Compound  Symmetry  Functional  Remark  Energy of mixing from AgHg2I5 and AgZn2I5 in the P1 structure [meV/atom]
triclinic HgZnAgI5  P1, No. 1  HSE06  doubtful: it includes the strain energy of another functional's geometry  -5.400